Relaxed structures from a DFT study of Hf on Si's site next to Hf on Si's site in Si3N4 (P63/m)

They can include metastable forms and reference structures, such as a clean host or a free molecule. Learned potentials proposed many of the starting structures, and made any amorphous part.

A periodic cell (Hf2N96Si70), relaxed in HSE06:
168
Lattice="0 -13.1593 0 11.3963 -6.5797 0 -3.7988 6.5797 11.6104" pbc="T T T"
N 4.983 -8.7 0.425
Si 6.31 -7.656 0.524
N 5.167 -4.51 0.65
Si 5.384 -14.711 0.725
N 5.257 -12.99 0.711
N 1.361 -11.216 0.722
Si -0.218 -10.51 0.722
Si 7.38 -10.452 0.73
N -0.014 -8.8 0.705
N 7.651 -8.742 0.706
Si 1.564 -8.099 0.699
Si 9.24 -8.081 0.713
N 1.395 -6.378 0.702
N 9.009 -6.364 0.714
Si 3.561 -3.894 0.697
N 1.047 -2.238 0.684
N 3.784 -2.187 0.723
Si 2.401 -1.174 0.701
N 8.609 -15.312 0.755
Si 10.026 -14.325 0.752
N 8.954 -11.192 0.764
N 6.172 -6.656 1.885
N 10.127 -8.494 2.144
Si 5.996 -4.976 2.088
Si 0.26 -2.709 2.146
N 10.371 -17.595 2.183
Si 7.813 -15.806 2.198
N 6.211 -15.154 2.186
N 2.292 -13.449 2.163
N 10.038 -13.388 2.191
Si 5.19 -12.1 2.18
Si 2.156 -11.737 2.169
Si 9.822 -11.678 2.183
N 3.758 -11.214 2.183
N 6.504 -10.926 2.18
Hf 4.167 -9.273 2.156
N 2.33 -8.498 2.172
Si 1.385 -5.456 2.173
Si 8.948 -5.422 2.161
N 0.007 -4.411 2.168
N 2.797 -4.441 2.164
N 7.602 -4.353 2.179
N 8.611 -15.289 3.638
Si 5.39 -14.711 3.644
Si 10.034 -14.314 3.649
N 8.969 -11.332 3.63
N 1.363 -11.21 3.613
Si 7.426 -10.566 3.634
Si -0.214 -10.503 3.626
N 7.83 -8.937 3.601
Si 9.308 -8.139 3.61
N 1.408 -6.379 3.644
N 8.862 -6.418 3.622
N 5.194 -4.66 3.632
Si 3.596 -3.949 3.627
N 1.05 -2.248 3.614
N 3.807 -2.23 3.625
Si 2.419 -1.201 3.609
N 5.258 -12.993 3.652
N -0.01 -8.795 3.659
Si 1.573 -8.102 3.652
Hf 6.46 -7.508 3.679
N 4.907 -8.706 3.898
N 2.391 -0.209 5.026
Si 5.187 -12.014 5.088
Si 2.216 -11.642 5.054
N 3.808 -10.97 5.11
N 6.594 -11.007 5.084
N 2.418 -8.56 5.112
N -1.373 -6.805 5.107
Si 1.384 -5.44 5.094
Si 8.946 -5.42 5.087
Si -1.584 -5.096 5.092
N -0.002 -4.408 5.082
N 2.792 -4.425 5.092
N 7.62 -4.325 5.077
Si 0.24 -2.706 5.061
Si 7.826 -2.627 5.089
N 6.218 -1.991 5.096
N -1.301 -1.931 5.085
N -1.026 2.142 5.063
Si 4.016 -9.245 5.207
Si 6.014 -4.929 5.178
N 6.261 -6.577 5.416
N 8.62 -15.308 6.541
N 5.212 -12.956 6.537
N 1.371 -11.188 6.496
N 8.97 -11.182 6.525
Si -0.216 -10.502 6.515
Si 7.385 -10.473 6.528
N 7.586 -8.749 6.517
Si 9.19 -8.088 6.511
N 1.405 -6.383 6.549
N 9.016 -6.368 6.527
N 1.044 -2.193 6.489
N 3.784 -2.167 6.517
Si 5.382 -1.52 6.541
Si 2.413 -1.136 6.48
N -0.001 -8.789 6.551
N 4.817 -8.73 6.649
Si 1.586 -8.108 6.557
Si -1.362 -7.737 6.553
N 5.163 -4.486 6.607
Si 3.56 -3.872 6.553
Si 6.21 -7.692 6.67
Si 0.204 -2.672 7.914
N 2.387 -0.178 7.903
Si 2.206 1.539 7.947
Si 5.181 -11.998 7.98
N 3.799 -10.959 8.002
N 6.582 -10.976 7.979
N 2.416 -8.552 8.013
N -1.403 -6.774 7.99
Si 1.372 -5.426 7.992
Si -1.595 -5.052 7.98
Si 5.998 -5.033 8.028
N -0.006 -4.384 7.967
N 2.766 -4.399 7.996
N 7.596 -4.378 7.979
Si 7.808 -2.665 7.978
N -1.383 -1.974 7.954
N 6.228 -1.958 7.985
Si -2.426 1.156 7.976
N -1.027 2.174 7.966
Si 4.003 -9.244 8.059
N 6.176 -6.754 8.105
N 1.018 -2.147 9.317
Si 2.421 -1.13 9.333
Si 7.384 -10.482 9.433
N -0.012 -8.762 9.443
N 7.592 -8.768 9.436
Si -1.384 -7.723 9.434
N 1.406 -6.371 9.444
N -2.425 -4.601 9.432
Si 3.579 -3.892 9.442
N 3.794 -2.179 9.41
Si -2.212 -1.521 9.412
Si 5.39 -1.509 9.428
N -2.393 0.202 9.419
N 5.217 0.212 9.426
N 1.364 2.006 9.384
Si -0.225 2.685 9.412
N -2.774 4.404 9.421
N 4.819 -8.745 9.493
Si 1.58 -8.097 9.45
Si 6.216 -7.725 9.506
N 5.163 -4.584 9.474
N 2.462 -0.125 10.718
Si 0.234 -2.653 10.758
Si 2.213 1.575 10.823
Si 5.171 -11.998 10.871
N 6.576 -10.99 10.878
N 3.808 -10.943 10.896
Si 4.009 -9.238 10.923
N 2.42 -8.562 10.889
N -1.414 -6.777 10.883
N 6.189 -6.777 10.94
Si 1.391 -5.424 10.892
Si -1.585 -5.051 10.882
Si 5.989 -5.058 10.915
N 0.01 -4.373 10.876
N 2.788 -4.4 10.893
N 7.581 -4.397 10.872
Si 7.812 -2.692 10.857
N -1.372 -1.975 10.858
N 6.247 -1.955 10.869
Si -2.432 1.149 10.868
N -1.035 2.173 10.86

A periodic cell (Hf2N96Si70, charge -1, net moment 1 μB), relaxed in HSE06:
168
Lattice="0 -13.1593 0 11.3963 -6.5797 0 -3.7988 6.5797 11.6104" pbc="T T T"
N 4.847 -8.692 0.362
Si 5.387 -14.709 0.73
Si 10.053 -14.31 0.747
N 5.257 -12.995 0.707
N 8.969 -11.344 0.748
N 1.366 -11.213 0.71
Si 7.427 -10.566 0.728
Si -0.208 -10.5 0.717
N 7.848 -8.949 0.719
N 0.004 -8.794 0.712
Si 1.602 -8.114 0.711
Si 9.305 -8.131 0.72
N 1.416 -6.384 0.707
N 8.885 -6.409 0.732
N 5.201 -4.63 0.739
Si 3.6 -3.944 0.73
N 1.049 -2.249 0.695
N 3.802 -2.223 0.728
Si 2.413 -1.196 0.705
N 8.616 -15.267 0.752
Hf 6.41 -7.575 0.79
N 2.287 -13.437 2.146
N 10.38 -17.583 2.162
Si 7.83 -15.771 2.197
N 6.216 -15.141 2.191
N 10.052 -13.386 2.21
Si 5.191 -12.103 2.182
Si 2.179 -11.715 2.156
Si 9.824 -11.679 2.194
N 3.777 -11.213 2.165
N 6.51 -10.936 2.183
Hf 4.291 -9.261 2.177
N 2.382 -8.493 2.178
N 10.127 -8.494 2.184
Si 1.392 -5.46 2.179
Si 8.952 -5.409 2.185
N 0.01 -4.413 2.171
N 2.798 -4.436 2.191
N 7.631 -4.307 2.187
Si 0.256 -2.71 2.161
Si 6.023 -4.918 2.28
N 6.239 -6.555 2.522
N 8.618 -15.285 3.649
N 1.368 -11.209 3.605
N 8.952 -11.199 3.615
Si -0.207 -10.501 3.62
Si 7.378 -10.441 3.631
N 7.652 -8.736 3.637
Si 1.599 -8.106 3.636
Si 9.232 -8.074 3.612
N 1.402 -6.38 3.649
N 9.034 -6.354 3.629
N 1.048 -2.237 3.617
N 3.78 -2.177 3.624
Si 2.396 -1.165 3.604
Si 5.384 -14.709 3.652
Si 10.049 -14.318 3.657
N 5.261 -12.99 3.657
N 0.006 -8.793 3.659
N 5.178 -4.462 3.718
Si 3.563 -3.884 3.658
Si 6.276 -7.662 3.786
N 4.967 -8.685 3.99
Si 0.207 -2.694 5.044
N 2.38 -0.194 5.027
Si 5.189 -12.003 5.082
Si 2.213 -11.628 5.056
N 3.807 -10.959 5.106
N 6.59 -10.986 5.081
N 2.418 -8.558 5.116
N -1.399 -6.778 5.095
Si 1.366 -5.432 5.091
Si 8.975 -5.414 5.08
Si -1.611 -5.061 5.077
Si 6.019 -5.011 5.14
N -0.02 -4.399 5.068
N 2.766 -4.408 5.103
N 7.615 -4.354 5.085
Si 7.816 -2.648 5.089
N -1.359 -1.961 5.064
N 6.226 -1.973 5.102
N -1.02 2.182 5.073
Si 4.018 -9.235 5.228
N 6.265 -6.705 5.236
N 8.616 -15.314 6.536
N 5.204 -12.951 6.534
N 1.371 -11.169 6.499
N 8.956 -11.185 6.526
Si -0.214 -10.478 6.52
Si 7.374 -10.477 6.534
N 7.581 -8.764 6.533
Si 9.172 -8.095 6.501
Si -1.378 -7.723 6.543
N 1.402 -6.375 6.544
N 9.019 -6.37 6.522
N 1.021 -2.183 6.463
N 3.788 -2.184 6.517
Si 5.382 -1.515 6.539
Si 2.408 -1.145 6.466
N -0.009 -8.765 6.552
Si 1.584 -8.098 6.551
Si 6.208 -7.711 6.61
N 5.167 -4.574 6.583
Si 3.577 -3.898 6.551
N 4.81 -8.733 6.672
N -0.011 -4.387 7.944
Si 0.193 -2.672 7.889
N -1.398 -1.985 7.938
N 2.371 -0.185 7.877
Si 5.166 -12.003 7.983
N 3.789 -10.962 8.013
N 6.569 -10.991 7.981
N 2.41 -8.546 8.008
N -1.418 -6.773 7.985
Si 1.373 -5.424 7.989
Si -1.6 -5.052 7.973
Si 6.004 -5.047 8.019
N 2.776 -4.405 7.999
N 7.596 -4.382 7.978
Si 7.807 -2.67 7.974
N 6.223 -1.963 7.986
Si -2.423 1.153 7.97
Si 2.195 1.534 7.954
N -1.028 2.18 7.968
Si 3.991 -9.247 8.067
N 6.198 -6.765 8.052
N 1.004 -2.166 9.286
Si 2.392 -1.121 9.333
Si 7.373 -10.507 9.434
N -0.02 -8.753 9.445
N 7.578 -8.795 9.414
Si 1.575 -8.102 9.447
Si -1.388 -7.722 9.428
N 1.402 -6.381 9.433
N -2.44 -4.626 9.427
N 3.787 -2.175 9.424
Si -2.234 -1.532 9.394
Si 5.387 -1.51 9.434
N -2.391 0.195 9.411
N 5.212 0.212 9.43
N 1.366 2.077 9.378
Si -0.232 2.699 9.416
N -2.757 4.384 9.411
N 4.81 -8.728 9.49
Si 6.224 -7.739 9.465
N 5.174 -4.594 9.47
Si 3.582 -3.894 9.45
N 2.435 -0.036 10.601
Si 0.175 -2.68 10.711
N -0.007 -4.409 10.819
N -1.419 -2.002 10.826
Si 2.214 1.608 10.814
Si 5.141 -12.004 10.878
N 6.569 -11.016 10.891
N 3.814 -10.913 10.91
Si 4.018 -9.214 10.929
N 2.414 -8.57 10.892
N -1.422 -6.799 10.887
N 6.24 -6.801 10.903
Si 1.38 -5.435 10.882
Si -1.594 -5.073 10.874
Si 6.018 -5.095 10.898
N 2.794 -4.44 10.889
N 7.6 -4.406 10.869
Si 7.839 -2.703 10.853
N 6.304 -1.921 10.853
Si -2.412 1.135 10.871
N -1.006 2.154 10.876

A periodic cell (Hf2N96Si70, charge -2), relaxed in HSE06:
168
Lattice="0 -13.1593 0 11.3963 -6.5797 0 -3.7988 6.5797 11.6104" pbc="T T T"
N 4.904 -8.727 0.391
N 8.609 -15.164 0.727
Si 5.379 -14.677 0.73
Si 10.078 -14.278 0.724
N 5.229 -12.968 0.707
N 8.977 -11.321 0.732
N 1.354 -11.205 0.726
Si 7.423 -10.548 0.721
N 7.825 -8.923 0.694
N -0.002 -8.797 0.711
Si 1.589 -8.115 0.713
Si 9.298 -8.118 0.716
N 1.407 -6.382 0.707
N 8.916 -6.407 0.705
N 5.206 -4.65 0.749
Si 3.609 -3.944 0.735
N 1.051 -2.231 0.698
N 3.806 -2.22 0.732
Si 2.419 -1.183 0.714
Si -0.248 -10.516 0.757
Hf 6.421 -7.523 0.871
N 7.659 -4.132 2.143
N 10.311 -17.6 2.173
Si 7.848 -15.638 2.186
N 6.212 -15.071 2.189
N 2.318 -13.419 2.156
N 10.074 -13.367 2.201
Si 5.177 -12.061 2.184
Si 2.192 -11.686 2.169
Si 9.824 -11.661 2.189
N 3.782 -11.144 2.177
N 6.538 -10.952 2.179
Hf 4.279 -9.145 2.235
N 2.361 -8.464 2.189
N 10.117 -8.51 2.178
Si 1.385 -5.459 2.18
Si 8.737 -5.48 2.233
N 0.014 -4.404 2.17
N 2.79 -4.434 2.185
Si 0.251 -2.699 2.161
Si 6.12 -4.846 2.256
N 6.883 -6.334 2.522
N 1.351 -11.212 3.615
N 8.96 -11.203 3.62
Si -0.248 -10.52 3.6
Si 7.382 -10.435 3.633
N 7.667 -8.744 3.615
Si 9.239 -8.078 3.626
Si 6.22 -7.696 3.561
Si 3.575 -3.896 3.64
N 1.046 -2.229 3.618
N 3.787 -2.186 3.624
Si 2.402 -1.166 3.607
N 8.609 -15.208 3.662
Si 5.378 -14.681 3.652
Si 10.065 -14.294 3.658
N 5.23 -12.969 3.657
N -0.006 -8.799 3.661
Si 1.578 -8.11 3.653
N 1.397 -6.379 3.654
N 9.178 -6.363 3.684
N 5.173 -4.527 3.661
N 5.021 -8.823 4.074
N 2.368 -0.21 5.038
Si 5.182 -12.003 5.092
Si 2.188 -11.646 5.066
N 6.602 -11.014 5.085
N 2.413 -8.563 5.124
N -1.372 -6.763 5.105
N 6.193 -6.75 5.117
Si 1.373 -5.429 5.091
Si 9.006 -5.421 5.09
Si 6.029 -5.059 5.086
Si -1.601 -5.049 5.08
N -0.006 -4.394 5.073
N 2.779 -4.413 5.09
N 7.623 -4.369 5.056
Si 0.213 -2.69 5.052
Si 7.817 -2.654 5.076
N -1.358 -1.988 5.081
N 6.221 -1.977 5.093
N -1.027 2.218 5.096
N 3.778 -10.998 5.154
Si 4 -9.283 5.263
N 8.613 -15.31 6.53
N 5.21 -12.956 6.542
N 1.359 -11.178 6.515
N 8.963 -11.18 6.533
Si -0.215 -10.464 6.53
Si 7.375 -10.478 6.531
N 7.574 -8.766 6.515
Si 9.166 -8.101 6.504
Si -1.379 -7.716 6.544
Si 6.183 -7.723 6.521
N 1.413 -6.37 6.545
N 9.023 -6.373 6.536
N 5.184 -4.584 6.542
Si 3.595 -3.906 6.535
N 1.027 -2.187 6.476
N 3.795 -2.189 6.516
Si 5.386 -1.519 6.538
Si 2.412 -1.152 6.481
N -0.006 -8.753 6.569
Si 1.587 -8.093 6.56
N 4.793 -8.745 6.689
N -0.005 -4.386 7.949
Si 0.195 -2.67 7.903
N -1.397 -1.986 7.946
N 2.375 -0.189 7.893
Si 5.17 -12.001 7.988
N 3.79 -10.962 8.029
N 6.573 -10.986 7.985
N 2.407 -8.545 8.019
N -1.421 -6.767 7.989
N 6.2 -6.772 7.991
Si 1.38 -5.418 7.988
Si 6.01 -5.056 7.985
Si -1.598 -5.046 7.981
N 2.789 -4.408 7.987
N 7.602 -4.381 7.972
Si 7.809 -2.669 7.972
N 6.226 -1.964 7.985
Si -2.417 1.155 7.976
Si 2.197 1.531 7.963
N -1.029 2.192 7.98
Si 3.99 -9.245 8.084
N 1.006 -2.165 9.302
Si 7.375 -10.495 9.44
N 7.588 -8.784 9.408
Si -1.389 -7.713 9.434
Si 6.234 -7.724 9.428
N 1.401 -6.374 9.432
N -2.439 -4.618 9.434
N 5.182 -4.597 9.443
Si 3.591 -3.892 9.44
N 3.792 -2.175 9.416
Si -2.221 -1.529 9.404
Si 5.388 -1.506 9.434
Si 2.394 -1.121 9.358
N -2.381 0.201 9.418
N 5.217 0.215 9.433
N 1.37 2.083 9.385
Si -0.228 2.704 9.424
N -2.757 4.393 9.41
N -0.022 -8.746 9.455
N 4.814 -8.71 9.494
Si 1.572 -8.095 9.454
N 2.416 -0.04 10.628
Si 0.201 -2.677 10.748
N -0.013 -4.403 10.82
N -1.401 -1.99 10.842
Si 2.224 1.606 10.817
Si 5.156 -11.997 10.888
N 6.569 -10.996 10.89
N 3.821 -10.899 10.91
Si 4.022 -9.194 10.934
N 2.41 -8.557 10.899
N -1.424 -6.789 10.892
N 6.275 -6.777 10.868
Si 1.375 -5.42 10.88
Si -1.601 -5.059 10.889
Si 6.028 -5.076 10.88
N 2.801 -4.442 10.877
N 7.612 -4.391 10.865
Si 7.841 -2.689 10.856
N 6.3 -1.929 10.851
Si -2.409 1.141 10.874
N -0.998 2.155 10.883

A periodic cell (Hf2N96Si70), relaxed in DD-r2SCAN (24.8% exact exchange):
168
Lattice="0 -13.1054 0 11.3496 -6.5527 0 -3.7832 6.5527 11.5686" pbc="T T T"
N 4.96 -8.664 0.423
Si 6.282 -7.625 0.524
N 5.148 -4.491 0.649
Si 5.36 -14.645 0.724
N 5.235 -12.932 0.71
N 1.356 -11.169 0.721
Si -0.215 -10.465 0.721
Si 7.352 -10.408 0.729
N -0.015 -8.762 0.705
N 7.619 -8.704 0.705
Si 1.556 -8.061 0.698
Si 9.201 -8.043 0.712
N 1.389 -6.347 0.702
N 8.972 -6.333 0.713
Si 3.549 -3.877 0.696
N 1.04 -2.227 0.684
N 3.768 -2.177 0.722
Si 2.389 -1.17 0.7
N 8.571 -15.249 0.754
Si 9.982 -14.267 0.751
N 8.919 -11.146 0.763
N 6.146 -6.629 1.877
Hf 4.148 -9.233 2.15
N 10.083 -8.456 2.138
Si 5.972 -4.957 2.082
Si 0.256 -2.696 2.141
N 10.33 -17.519 2.177
Si 7.777 -15.739 2.192
N 6.183 -15.089 2.18
N 2.283 -13.394 2.157
N 9.996 -13.333 2.185
Si 5.17 -12.046 2.174
Si 2.147 -11.689 2.163
Si 9.782 -11.63 2.177
N 3.741 -11.167 2.177
N 6.478 -10.877 2.174
N 2.316 -8.46 2.166
Si 1.381 -5.43 2.166
Si 8.913 -5.395 2.155
N 0.006 -4.391 2.162
N 2.787 -4.42 2.158
N 7.57 -4.334 2.173
N 8.573 -15.226 3.626
Si 5.367 -14.646 3.633
Si 9.991 -14.256 3.638
N 5.235 -12.935 3.64
N 8.934 -11.283 3.619
N 1.358 -11.163 3.602
Si -0.211 -10.458 3.615
Si 7.397 -10.52 3.622
N 7.799 -8.898 3.59
N -0.01 -8.757 3.648
Si 1.565 -8.065 3.641
Si 9.269 -8.101 3.598
N 8.825 -6.387 3.611
N 1.401 -6.349 3.632
N 5.175 -4.642 3.621
Si 3.584 -3.932 3.616
N 1.043 -2.238 3.603
N 3.792 -2.219 3.614
Si 2.407 -1.197 3.598
Hf 6.431 -7.474 3.668
N 4.885 -8.67 3.887
Si 2.207 -11.595 5.038
Si 0.236 -2.693 5.044
N 2.381 -0.209 5.01
N -1.02 2.137 5.047
Si 5.167 -11.961 5.071
N 6.568 -10.959 5.067
N 3.791 -10.923 5.093
N 2.405 -8.522 5.096
N -1.368 -6.777 5.09
Si 1.379 -5.414 5.077
Si 8.911 -5.393 5.07
Si -1.577 -5.075 5.075
N -0.002 -4.387 5.065
N 2.782 -4.403 5.075
N 7.588 -4.305 5.062
Si 7.791 -2.613 5.073
N 6.19 -1.978 5.079
N -1.299 -1.919 5.068
Si 3.997 -9.205 5.19
Si 5.99 -4.91 5.162
N 6.233 -6.55 5.401
N 8.582 -15.245 6.519
N 5.19 -12.898 6.516
N 1.367 -11.141 6.475
N 8.935 -11.136 6.504
Si -0.213 -10.457 6.494
Si 7.357 -10.429 6.506
N -0.002 -8.751 6.529
N 7.555 -8.711 6.495
Si 1.578 -8.07 6.535
Si 9.151 -8.05 6.49
Si -1.359 -7.706 6.531
N 1.399 -6.353 6.527
N 8.977 -6.337 6.506
Si 3.548 -3.855 6.531
N 1.036 -2.183 6.467
N 3.768 -2.156 6.495
Si 5.358 -1.509 6.519
Si 2.401 -1.132 6.458
N 4.794 -8.694 6.627
Si 6.182 -7.661 6.648
N 5.144 -4.466 6.586
N -0.006 -4.364 7.94
Si 0.2 -2.659 7.887
N -1.38 -1.963 7.927
N 2.377 -0.178 7.876
Si -2.415 1.155 7.949
Si 2.198 1.532 7.92
N -1.021 2.169 7.939
Si 5.16 -11.945 7.953
N 3.783 -10.912 7.975
N 6.556 -10.927 7.952
Si 3.983 -9.204 8.032
N 2.403 -8.514 7.986
N -1.398 -6.747 7.962
Si 1.368 -5.4 7.965
Si -1.588 -5.032 7.953
Si 5.974 -5.013 8.001
N 2.756 -4.377 7.969
N 7.564 -4.358 7.953
Si 7.772 -2.651 7.951
N 6.2 -1.947 7.958
N 6.15 -6.726 8.078
N 1.011 -2.138 9.285
Si 2.409 -1.126 9.301
Si 7.356 -10.438 9.401
N -0.012 -8.725 9.41
N 7.56 -8.73 9.404
Si 1.572 -8.059 9.418
Si -1.381 -7.692 9.402
N 1.399 -6.341 9.411
N -2.414 -4.582 9.4
N 5.143 -4.564 9.442
Si 3.567 -3.875 9.41
N 3.778 -2.168 9.378
Si -2.204 -1.51 9.38
Si 5.367 -1.498 9.396
N -2.384 0.206 9.387
N 5.194 0.216 9.394
N 1.36 1.998 9.352
Si -0.222 2.675 9.38
N -2.765 4.386 9.389
N 4.797 -8.708 9.461
Si 6.187 -7.694 9.474
Si 0.229 -2.64 10.721
N 2.451 -0.126 10.681
Si 5.152 -11.945 10.834
N 6.551 -10.941 10.841
N -1.409 -6.75 10.846
Si -1.579 -5.032 10.844
N 0.009 -4.353 10.838
N 7.549 -4.377 10.835
Si 7.777 -2.678 10.82
N -1.369 -1.964 10.82
N 6.218 -1.944 10.831
Si -2.421 1.149 10.831
Si 2.205 1.567 10.786
N -1.029 2.167 10.822
N 3.792 -10.896 10.858
Si 3.989 -9.198 10.885
N 2.407 -8.523 10.852
N 6.162 -6.749 10.903
Si 1.386 -5.398 10.854
Si 5.965 -5.038 10.878
N 2.778 -4.379 10.856

A periodic cell (Hf2N96Si70, charge -1, net moment 1 μB), relaxed in DD-r2SCAN (24.8% exact exchange):
168
Lattice="0 -13.1054 0 11.3496 -6.5527 0 -3.7832 6.5527 11.5686" pbc="T T T"
N 4.824 -8.656 0.356
N 8.58 -15.204 0.748
Si 5.365 -14.644 0.725
Si 10.011 -14.252 0.743
N 5.235 -12.937 0.703
N 8.936 -11.296 0.743
N 1.363 -11.166 0.706
Si -0.203 -10.456 0.713
Si 7.4 -10.522 0.723
N 7.817 -8.911 0.714
N 0.004 -8.756 0.708
Si 1.595 -8.077 0.707
Si 9.266 -8.093 0.715
N 1.411 -6.354 0.703
N 8.848 -6.378 0.728
N 5.183 -4.612 0.735
Si 3.589 -3.927 0.725
N 1.044 -2.239 0.691
N 3.788 -2.212 0.723
Si 2.403 -1.191 0.702
Hf 6.38 -7.544 0.789
N 2.281 -13.382 2.137
Si 2.172 -11.666 2.147
N 10.34 -17.508 2.153
Si 7.796 -15.704 2.187
N 6.19 -15.075 2.181
N 10.011 -13.332 2.2
Si 5.172 -12.049 2.173
Si 9.786 -11.632 2.184
N 3.764 -11.165 2.155
N 6.487 -10.889 2.173
Hf 4.275 -9.217 2.169
N 2.369 -8.455 2.168
N 10.084 -8.457 2.174
Si 1.389 -5.434 2.169
Si 8.918 -5.382 2.176
N 0.011 -4.393 2.161
N 2.789 -4.414 2.182
N 7.6 -4.287 2.178
Si 0.253 -2.697 2.152
Si 6.001 -4.898 2.27
N 6.218 -6.526 2.515
N 8.582 -15.222 3.634
Si 5.362 -14.643 3.637
Si 10.007 -14.26 3.642
N 5.24 -12.932 3.642
N 1.365 -11.163 3.591
N 8.919 -11.153 3.601
Si -0.203 -10.456 3.605
Si 7.353 -10.398 3.617
N 0.007 -8.755 3.644
N 7.621 -8.699 3.622
Si 1.592 -8.069 3.622
Si 9.194 -8.036 3.598
N 1.397 -6.35 3.634
N 8.998 -6.323 3.614
Si 3.553 -3.867 3.643
N 1.041 -2.227 3.602
N 3.766 -2.166 3.61
Si 2.386 -1.16 3.589
N 5.16 -4.444 3.703
Si 6.249 -7.631 3.77
N 4.944 -8.646 3.978
Si 2.206 -11.581 5.036
N -0.019 -4.379 5.048
Si 0.204 -2.681 5.024
N -1.355 -1.95 5.044
N 2.371 -0.194 5.008
Si 5.17 -11.95 5.062
N 3.792 -10.912 5.086
N 6.566 -10.937 5.061
N 2.406 -8.52 5.097
N -1.392 -6.751 5.075
Si 1.363 -5.406 5.071
Si 8.941 -5.387 5.06
Si -1.602 -5.041 5.057
Si 5.996 -4.992 5.12
N 2.757 -4.386 5.083
N 7.584 -4.334 5.065
Si 7.782 -2.635 5.069
N 6.198 -1.961 5.082
N -1.013 2.177 5.053
Si 3.999 -9.195 5.208
N 6.24 -6.678 5.216
N 1.015 -2.173 6.438
Si 2.397 -1.141 6.441
N 8.579 -15.251 6.511
N 5.183 -12.894 6.509
N 1.368 -11.123 6.474
N 8.922 -11.139 6.501
Si -0.21 -10.434 6.495
Si 7.347 -10.433 6.508
N -0.008 -8.727 6.527
N 7.551 -8.727 6.508
Si 1.576 -8.06 6.527
Si 9.134 -8.057 6.476
Si -1.374 -7.692 6.517
N 1.396 -6.344 6.518
N 8.982 -6.339 6.496
Si 3.566 -3.881 6.525
N 3.773 -2.173 6.492
Si 5.359 -1.505 6.513
N 4.788 -8.696 6.647
Si 6.181 -7.68 6.584
N 5.149 -4.555 6.558
N 2.361 -0.185 7.847
Si -1.592 -5.033 7.943
N -0.011 -4.368 7.913
N 7.566 -4.362 7.948
Si 0.19 -2.659 7.858
Si 7.772 -2.657 7.943
N -1.394 -1.974 7.908
Si -2.41 1.152 7.94
Si 2.187 1.526 7.924
N -1.021 2.175 7.938
Si 5.147 -11.95 7.952
N 3.774 -10.915 7.982
N 6.545 -10.942 7.95
Si 3.972 -9.207 8.037
N 2.398 -8.509 7.978
N -1.411 -6.746 7.955
N 6.173 -6.738 8.021
Si 1.369 -5.397 7.958
Si 5.981 -5.028 7.988
N 2.767 -4.384 7.969
N 6.196 -1.952 7.955
N 0.998 -2.157 9.25
Si 2.381 -1.117 9.297
N 1.364 2.069 9.343
Si 7.346 -10.463 9.398
N 7.547 -8.758 9.379
N -0.019 -8.715 9.409
Si 1.568 -8.064 9.411
Si -1.384 -7.691 9.392
Si 6.197 -7.708 9.43
N 1.397 -6.35 9.397
N -2.428 -4.607 9.391
N 5.155 -4.575 9.434
Si 3.571 -3.877 9.415
N 3.772 -2.165 9.388
Si -2.226 -1.522 9.358
Si 5.364 -1.499 9.398
N -2.381 0.199 9.376
N 5.191 0.215 9.394
Si -0.227 2.689 9.381
N -2.748 4.366 9.375
N 4.788 -8.692 9.455
N 2.426 -0.037 10.561
Si 0.172 -2.668 10.67
Si 5.123 -11.951 10.838
N 6.545 -10.967 10.85
N -1.416 -6.772 10.846
Si 1.377 -5.409 10.841
Si -1.586 -5.053 10.833
N -0.007 -4.389 10.778
N 2.785 -4.42 10.848
N 7.57 -4.386 10.828
Si 7.805 -2.689 10.813
N -1.416 -1.992 10.785
N 6.276 -1.911 10.813
Si -2.399 1.134 10.83
Si 2.207 1.599 10.773
N -0.998 2.148 10.835
N 3.799 -10.866 10.869
Si 3.999 -9.174 10.888
N 2.403 -8.531 10.851
N 6.215 -6.774 10.861
Si 5.995 -5.074 10.857
